Calculations on ordered Mg$_{0.75}$Cd$_{0.25}$Se (P$\bar{4}$m2, #115) with PET-OMAD-S (machine-learned potential) yield a lowest Γ-point phonon frequency excluding acoustic modes (imaginary reported as negative) of 41.27 cm^-1.
Calculations on Ge$_5$SSe$_3$Te (R3m, #160) (+0.5% biaxial strain in the (0001) plane) with PET-OMAD-S (machine-learned potential) yield a lowest Γ-point phonon frequency excluding acoustic modes (imaginary reported as negative) of 42.24 cm^-1.
With DFT-PBEsol, we obtain for Pt$_4$AlGa$_3$Ge$_4$ (P$\bar{4}$3m, #215) (+1% uniaxial strain along [001]) a lowest Γ-point phonon frequency excluding acoustic modes (imaginary reported as negative) of 80.85 cm^-1.
Calculations on YNi$_2$Si$_2$ (I4/mmm, #139) (+2% biaxial strain in the (110) plane, other dimensions held) with PET-OMAD-S (machine-learned potential) yield a lowest Γ-point phonon frequency excluding acoustic modes (imaginary reported as negative) of 123.5 cm^-1.